First-principles data

Crystal; Case; Method; Cell length a [Å]; c lattice constant [Å]; Theoretical density [g/cm3]; Mean nearest-neighbour (NN) spacing [Å]; Shortest center-to-vertex distance in the Se coordination polyhedron [Å]; Longest Se–X distance (X = first-shell neighbor) [Å]; expt.
nevskite (bismuth monoselenide); under biaxial strain of +0.5% in the (0001) plane; PBE+D3(BJ); 4.238; 22.48; 8.204; 2.937; 2.874; 3.091; unstrained BiSe (P-3m1): a = 5.99 Å (298 K), density = 7.98 g/cm³